When a neutral V_Sb center in a sheet of BiSbTe3 (20-atom host supercell) is calculated with SCAN (remark: doubtful: the cell, or its vacuum, may be too small for this result), the WF is 5.2 eV.
We ran PBEsol on the orthorhombic RhCo2(001) surface (Immm, #71) (11.5-Å-thick slab) and found that its theoretical electronic band gap is 0.0 eV.
We ran PET-OMat-S (machine-learned potential) on L12 Pd3Au (Pm-3m, #221) and found that its V/N is 16 A^3/atom.
We ran HSE06@PBE on a 2D sheet of trigonal ordered InSe0.5S0.5 (P3m1, #156) (2-layer) and found that its E_vac − E_CBM is 4.3 eV.
We ran HSE06+D3(BJ) on a neutral Cl_Br center in rhombohedral ordered LiCl0.5Br0.5 (R-3m, #166) (28-atom host supercell) and found that its theoretical maximum bandgap in the neighbourhood of the Fermi energy is 6.379 eV and its theoretical electronic gap between occupied and empty levels is 6.379 eV.
When a neutral F_i center in ST12 germanium (24-atom host supercell) is calculated with PBE, the theoretical maximum bandgap in the neighbourhood of the Fermi energy is 0.334 eV and the theoretical electronic gap between occupied and empty levels is 0.000 eV.
We ran r2SCAN on a 2D sheet of ordered PbSe0.25S0.75 and found that its VBM depth below vacuum is 4.6 eV.
We ran PBE on an I_S center (next to 3 Sn) in rhombohedral ZrSn3S8 (R-3m, #166) (substituted fraction x = 1/32) and found that its unit-cell edge length a is 7.540 Å, its c lattice constant is 18.26 Å, its mean dopant-site bond length (CN = 3) is 3.052 Å and its volume change per atom is 1.937 %.
When orthorhombic Ge2PBr (Pmn2_1, #31) is calculated with rSCAN, the direction-averaged hole mass m_h (harmonic mean) is 0.429 m_e.
When the (110) surface of B2 AlRu (Pm-3m) (6.3 Å film) is calculated with LDA, the avg. NN distance r_NN is 2.541 Å, the slab thickness d between the centres of the outermost atoms is 4.166 Å and the shortest interatomic distance is 2.527 Å.
We ran r2SCAN on orthorhombic WMo2 (Fmmm, #69) and found that its unit-cell edge length a is 3.159 Å, its lattice parameter b is 4.479 Å, its c lattice constant is 13.39 Å, its density ρ is 13.18 g cm⁻³, its avg. NN distance r_NN is 2.732 Å and its shortest interatomic distance is 2.730 Å.
When Zn substituting for Li in rock-salt LiCl (Fm-3m) (1 in 27) is calculated with LDA, the total spin magnetic moment of the cell is 0.993 μB and the maximum site-projected spin moment is 0.418 μB.